Simulation summary

compound	symmetry	theory	result
C28H28O2P2	P-1	r²SCAN+rVV10	electrons per atom (filled shells, O 2p) 5.0; band centre from the valence band top (filled shells, O 2p) -1.44 eV
MgZrInGa intermetallic	Pmmm, #47	r²SCAN	electrons per atom (filled shells, Ga 4s) 1.2; band centre from the Fermi level (filled shells, Ga 4s) -6.72 eV; electrons per atom (filled shells, Ga 4p) 2.5; band centre from the Fermi level (filled shells, Ga 4p) -3.09 eV
SmPtAs (samarium platinum arsenide)	P6₃/mmc, #194	r²SCAN	electrons per atom (filled shells, As 4p) 3.8; band centre from the Fermi level (filled shells, As 4p) -3.84 eV
Ca₂In₅Sn₅ intermetallic	P-1, #2	r²SCAN	electrons per atom (filled shells, In 5s) 1.3; band centre from the Fermi level (filled shells, In 5s) -5.04 eV; electrons per atom (filled shells, In 5p) 2.0; band centre from the Fermi level (filled shells, In 5p) -3.42 eV; electrons per atom (filled shells, Sn 5s) 1.5; band centre from the Fermi level (filled shells, Sn 5s) -6.87 eV
AgInGeS₃	Cmcm, #63	r²SCAN	electrons per atom (filled shells, Ag 4d) 9.8; band centre from the valence band top (filled shells, Ag 4d) -3.79 eV; electrons per atom (filled shells, In 5s) 0.9; band centre from the valence band top (filled shells, In 5s) -6.37 eV; electrons per atom (filled shells, In 5p) 1.6; electrons per atom (filled shells, Ge 4s) 1.8
Ba₃CaGe₂ (barium calcium germanide)	Ibam, #72	r²SCAN	electrons per atom (filled shells, Ba 5p) 6.0; band centre from the valence band top (filled shells, Ba 5p) -14.20 eV; electrons per atom (filled shells, Ge 4s) 1.7; band centre from the valence band top (filled shells, Ge 4s) -7.26 eV; electrons per atom (filled shells, Ge 4p) 4.4; band centre from the valence band top (filled shells, Ge 4p) -1.04 eV
Y₂NiSn₂ intermetallic	C2/m, #12	r²SCAN	electrons per atom (filled shells, Sn 5p) 3.1; band centre from the Fermi level (filled shells, Sn 5p) -2.64 eV
TlMoF4	C2/c	r²SCAN+U	electrons per atom (filled shells, F 2p) 5.6; band centre from the valence band top (filled shells, F 2p) -4.42 eV
CaMg3Pt	P21/m	r²SCAN	electrons per atom (filled shells, Pt 5d) 9.5; band centre from the Fermi level (filled shells, Pt 5d) -3.22 eV
K₂AuH (potassium gold hydride)	Cmcm, #63	r²SCAN+rVV10	electrons per atom (filled shells, K 3p) 6.0; band centre from the valence band top (filled shells, K 3p) -14.31 eV; electrons per atom (filled shells, Au 5d) 9.9; band centre from the valence band top (filled shells, Au 5d) -3.08 eV; electrons per atom (filled shells, H 1s) 1.6; band centre from the valence band top (filled shells, H 1s) -1.75 eV
La2Mg12Ag5	R-3m	r²SCAN	electrons per atom (filled shells, La 5d) 3.0; band centre from the Fermi level (filled shells, La 5d) -1.20 eV; electrons per atom (filled shells, La 4f) 0.1; band centre from the Fermi level (filled shells, La 4f) -0.88 eV; electrons per atom (filled shells, Ag 4d) 9.9; band centre from the Fermi level (filled shells, Ag 4d) -5.13 eV
HfPt₂Zn₃ intermetallic	P6/mmm, #191	r²SCAN	electrons per atom (filled shells, Hf 5d) 3.1; band centre from the Fermi level (filled shells, Hf 5d) -2.43 eV; electrons per atom (filled shells, Pt 5d) 9.1; band centre from the Fermi level (filled shells, Pt 5d) -3.73 eV; electrons per atom (filled shells, Zn 3d) 10; band centre from the Fermi level (filled shells, Zn 3d) -7.60 eV
LaGaF₆ (lanthanum gallium fluoride)	R-3m, #166	r²SCAN	electrons per atom (filled shells, Ga 4p) 0.5; band centre from the valence band top (filled shells, Ga 4p) -3.38 eV; electrons per atom (filled shells, F 2p) 5.6; band centre from the valence band top (filled shells, F 2p) -1.94 eV
Hg4CdTe5	P3m1	r²SCAN+rVV10	electrons per atom (filled shells, Te 5p) 4.9; band centre from the Fermi level (filled shells, Te 5p) -2.43 eV
BaLa₂CuS₄ (barium lanthanum copper sulfide)	Cmcm, #63	r²SCAN+rVV10	electrons per atom (filled shells, Ba 5p) 6.0; band centre from the Fermi level (filled shells, Ba 5p) -14.90 eV; electrons per atom (filled shells, La 5d) 2.0; electrons per atom (filled shells, La 4f) 0.2; band centre from the Fermi level (filled shells, La 4f) -3.56 eV; electrons per atom (filled shells, Cu 3d) 9.7
ZnMn₂F₆ (zinc manganese fluoride)	P4₂/mnm, #136	r²SCAN+U	electrons per atom (filled shells, Zn 3d) 10; band centre from the valence band top (filled shells, Zn 3d) -4.52 eV; electrons per atom (filled shells, Mn 3d) 5.1; band centre from the valence band top (filled shells, Mn 3d) -1.67 eV; electrons per atom (filled shells, F 2p) 5.8; band centre from the valence band top (filled shells, F 2p) -4.45 eV